First-principles data

PBEsol run on WSiC2(11-20) surface in R3m, 6.2 Å slab (remark: doubtful: it includes the strain energy of another functional's geometry) finished: E_surf = 2.30 J/m^2
PBE run on alpha-GeTe in R3m, (11-20) surface, 16.9 Å film finished: E_surf = 0.25 J/m^2
PET-OMAD-S+D3(BJ) (machine-learned potential) run on Al5P3As2(11-20) surface in R3m, 3.9 Å slab finished: E_surf = 1.01 J/m^2
RPBE run on TlBiTe2(10-10) surface in R-3m, 5.3 Å slab (remark: doubtful: it includes the strain energy of another functional's geometry) finished: E_surf = 0.17 J/m^2
EAM (force field) run on dhcp Al(0001) surface, 16.5 Å slab finished: E_surf = 0.91 J/m^2; vs measured: Al (fcc, Fm-3m): mean surface energy = 1.1 J/m²
PBE run on Ag2Se(100) surface in Cmcm, 9.2 Å slab (remark: doubtful: it includes the strain energy of another functional's geometry) finished: E_surf = 0.13 J/m^2
PET-MAD-S 1.6 (machine-learned potential) run on rock-salt PbSe in Fm-3m, (110) surface, 6.6 Å film finished: E_surf = 0.60 J/m^2
LDA run on CsCl-type TlI(110) surface, 14.9 Å slab (remark: doubtful: it includes the strain energy of another functional's geometry) finished: E_surf = 0.19 J/m^2
PBE run on Ni2CuSn(100) surface in Ama2, 4.2 Å slab (remark: doubtful: it includes the strain energy of another functional's geometry) finished: E_surf = 0.93 J/m^2
AM05 run on NiAs-type CrSb(10-10) surface in P63/mmc, 13.5 Å slab (remark: doubtful: it includes the strain energy of another functional's geometry) finished: E_surf = 1.18 J/m^2
r2SCAN run on IrRh2Sn(100) surface in I4/mmm, 7.9 Å slab (remark: doubtful: it includes the strain energy of another functional's geometry) finished: E_surf = 1.81 J/m^2
rSCAN run on GaAlN2(11-20) surface in R-3m, 8.8 Å slab (remark: doubtful: it includes the strain energy of another functional's geometry) finished: E_surf = 2.72 J/m^2